First-principles data

Q: What does PBEsol ΔSCF on r²SCAN+rVV10 geometries give for an F atom (in F6Mo; bonded to Mo, and to Al of the surface; one of 4 alike) of reacted MoF6 (turned into F6MoO (with O from the slab, on Al)) on amorphous Al2O3 with 7.2 F atoms/nm² (adsorbate coverage of 0.90 per nm²) (remark: not checked against measurements; one small patch, and a learned potential made the glass; the surface is metastable, as it has a lower form; other products may be lower)?
A: The EB(F 1s) − EB(F 1s, F bonded to Mo in MoF6 gas) is -0.58 eV.

Task: estimate the HSE06 ΔSCF on r²SCAN+rVV10 geometries result for an F atom (bonded to C, and to Hf of the surface; one of 2 alike) of intact adsorbed octafluorocyclobutane on pristine monoclinic HfO2(-111) (adsorbate coverage of 0.76 per nm²) (remark: not checked against measurements).
Answer: EB(F 1s) − EB(F 1s, F bonded to C in C4F8 gas) -0.50 eV

Task: estimate the PBEsol ΔSCF on r²SCAN geometries result for the F–Hf complex (F(O)–Hf(Si)) in quartz (silicon dioxide) (space group P3221, no. 154) (charge +1, atom: F with 1 Si at 1.59 Å, part of the defect) (remark: such values missed their lab check, which had only other elements).
Answer: F 1s BE shift referenced to the fluorine-on-oxygen defect with charge +1 -3.15 eV

Q: What does PBEsol ΔSCF on r²SCAN+rVV10 geometries give for an F atom (in CHF2; bonded to C; one of 2 alike) of reacted CF2 (turned into CHF2 (with H from the slab, on Ru)) on H_fcc/Ru(0001) at θ_H = 1 (adsorbate coverage of 0.99 per nm²) (remark: not checked against measurements; other products may be lower)?
A: The F 1s CLS vs. C-bonded F in gas-phase CF2 (WF of the adsorbate-free surface added) is -4.81 eV.